Q: What does r²SCAN give for tetragonal RbCaSb (P4/nmm)?
A: The G-modulus is 10 GPa and the elastic modulus is 26 GPa.

Q: What does r²SCAN+rVV10 give for tetragonal MgZr3N4 (I4/mmm)?
A: The G-modulus is 176 GPa and the elastic modulus is 426 GPa.

Task: estimate the r²SCAN+U result for monoclinic Cr4Sn3Ge(PO4)8 (Cm).
Answer: G-modulus 39 GPa and elastic modulus 91 GPa

Task: estimate the r²SCAN result for orthorhombic Y2Cu3Al5 (Ibam).
Answer: G-modulus 54 GPa and elastic modulus 136 GPa

Task: estimate the r²SCAN result for cubic La12Ni6Ag (Im-3).
Answer: G-modulus 12 GPa and elastic modulus 32 GPa

Q: What does r²SCAN give for tetragonal Cu2InGaTe4 (I-4)?
A: The G-modulus is 25 GPa and the elastic modulus is 64 GPa.

Q: What does r²SCAN+U give for triclinic GaTiF6 (P-1)?
A: The G-modulus is 33 GPa and the elastic modulus is 72 GPa.

Task: estimate the r²SCAN result for monoclinic Y2Zr2N3 (C2/m).
Answer: G-modulus 105 GPa and elastic modulus 259 GPa

Q: What does r²SCAN give for SrThN2 (R-3m)?
A: The G-modulus is 72 GPa and the elastic modulus is 181 GPa.

Task: estimate the r²SCAN result for tetragonal ordered Mg0.5Zn0.5O (I41/amd).
Answer: G-modulus 101 GPa and elastic modulus 255 GPa

Task: estimate the r²SCAN result for orthorhombic VCr2AlB4 (Pmmm) (spin polarization neglected).
Answer: G-modulus 214 GPa and elastic modulus 505 GPa

Task: estimate the r²SCAN+rVV10 result for HgTl2Sb (P4/mmm).
Answer: G-modulus 10 GPa and elastic modulus 27.9 GPa

Task: estimate the r²SCAN result for tetragonal ZrNbGa (I4/mmm).
Answer: G-modulus 48 GPa and elastic modulus 130 GPa

Q: What does r²SCAN+rVV10 give for hexagonal KPb2(CO3)2F (P63/mmc)?
A: The G-modulus is 24 GPa and the elastic modulus is 63 GPa.

Q: What does r²SCAN give for orthorhombic Cr3GeC (Cmcm)?
A: The G-modulus is 95 GPa and the elastic modulus is 232 GPa.

Task: estimate the r²SCAN result for monoclinic Ta2NiGe (P21/m).
Answer: G-modulus 95 GPa and elastic modulus 249 GPa

Q: What does r²SCAN give for trigonal MnFeGe (P-3m1)?
A: The G-modulus is 56 GPa and the elastic modulus is 141 GPa.

Task: estimate the r²SCAN+rVV10 result for rock-salt sodium chloride.
Answer: G-modulus 18 GPa and elastic modulus 45 GPa
In experiments on NaCl (Fm-3m), the shear modulus is 14.7 GPa (polycrystal, 98% dense) and the Young's modulus is 40.8 GPa.

Q: What does r²SCAN give for tetragonal ScAgIn2 (P4/mmm)?
A: The G-modulus is 38 GPa and the elastic modulus is 97 GPa.

Q: What does r²SCAN+rVV10 give for tetragonal Ca2AlO3Cl (P4/nmm)?
A: The G-modulus is 56 GPa and the elastic modulus is 133 GPa.

Task: estimate the r²SCAN result for orthorhombic V2B3 (Cmcm).
Answer: G-modulus 254 GPa and elastic modulus 591 GPa

Q: What does r²SCAN+rVV10 give for Pd8RuSe15 (R3)?
A: The G-modulus is 15 GPa and the elastic modulus is 44 GPa.

Task: estimate the r²SCAN result for monoclinic Ti6CN5 (C2/m).
Answer: G-modulus 205 GPa and elastic modulus 496 GPa

Q: What does r²SCAN+rVV10 give for orthorhombic CuPtAsSe2 (Cmc21)?
A: The G-modulus is 43 GPa and the elastic modulus is 113 GPa.

Q: What does r²SCAN give for TiFe14Al (Cmmm)?
A: The G-modulus is 76 GPa and the elastic modulus is 197 GPa.

Task: estimate the r²SCAN+rVV10 result for rhombohedral Pd8OsSe15 (R3).
Answer: G-modulus 12 GPa and elastic modulus 36 GPa

Q: What does r²SCAN+rVV10 give for orthorhombic CdAlSbTe (Pmn21)?
A: The G-modulus is 21 GPa and the elastic modulus is 55 GPa.

Q: What does r²SCAN+U give for Cu16Mg7FeO32 (C2)?
A: The G-modulus is 29 GPa and the elastic modulus is 78 GPa.

Q: What does r²SCAN give for YPd6Cd5 (P2/m)?
A: The G-modulus is 21 GPa and the elastic modulus is 60 GPa.

Q: What does r²SCAN give for tetragonal Gd3V2N6 (I4/mmm)?
A: The G-modulus is 100 GPa and the elastic modulus is 254 GPa.

Task: estimate the r²SCAN+rVV10 result for triclinic FeSb3C8N8H20F24 (P1).
Answer: G-modulus 10 GPa and elastic modulus 25 GPa

Q: What does r²SCAN give for tetragonal Ti4MoGe3 (I4/mcm)?
A: The G-modulus is 83 GPa and the elastic modulus is 212 GPa.